Q: What does HSE06 give for CdP2 (Pna21) (+2.4% biaxial strain in the (001) plane)?
A: The min. optical phonon freq. at Γ (imag. as negative) is 59.46 cm⁻¹.

Task: estimate the HSE06 result for tetragonal Au4Pt4Rh (I4/mmm, no. 139).
Answer: ΔHf 0.08 eV atom⁻¹

Q: What does r2SCAN+D3(BJ)-ATM give for monoclinic La2Ba2O2Se2S (C2/m, no. 12)?
A: The calculated band gap is 2.29 eV.

Task: estimate the r²SCAN result for orthorhombic CaO2 (Immm, no. 71) (at p = 5 GPa).
Answer: calculated band gap 2.52 eV